Calculated properties

According to harmonic transition-state theory on RPBE//rev-vdW-DF2, the reaction Ru(EtCp)(dmpd)* → Ru(EtCp)* + dmpd* on Ru(0001) precovered with 5.0 O per nm² (1.59 nm² cell, dmpd: 2,4-dimethylpentadienyl) (remark: the barrier may be too high, as the path starts above the reactants' lowest state; the path may rise further; only an estimate, as no saddle converged; may be too fast, as any rise to the separated fragments isn't counted; the reactant is unbound in this method, so this means little) has a lg(k_fwd/s⁻¹) at 200 °C of -16.4, a lg(k_fwd/s⁻¹) at 300 °C of -11.4 and a lg(k_fwd/s⁻¹) at 400 °C of -8.0.